When a surface Ga atom (bonded to 4 O; 0.7 Å below the adsorbate-free surface's top heavy atom) beside reacted EtSH (split into C2H5S (on Ga) and H (on O)) on clean β-Ga2O3(010) slab (adsorbed at an areal density of 0.73/nm²) is calculated with r²SCAN on r²SCAN+rVV10 geometries (remark: the surface is metastable, as it has a lower form; other products may be lower), the Bader effective charge of gallium in the ground state is 1.87 e and the Bader charge of Ga with the core hole (hole charge included) is 2.23 e.
We ran DFT (r2SCAN) on an arsenic–arsenic defect pair (As_N–As_N) in wurtzite gallium nitride in P6_3mc (defect charge of 0) and found that its Bader atomic charge at a single Ga site (distance to defect centre: 1.5 Å) is 1.18 e, its Bader atomic charge at a single Ga site (distance to defect centre: 2.7 Å) is 1.42 e, its average Bader charge of 3 Ga atoms 2.8 Å from the defect center is 1.43 e, its Bader atomic charge at a single N site (distance to defect centre: 2.9 Å) is -1.61 e, its average Bader charge of 2 N atoms 3.6 Å from the defect center is -1.61 e and its average Bader charge of 2 Ga atoms 3.6 Å from the defect center is 1.63 e.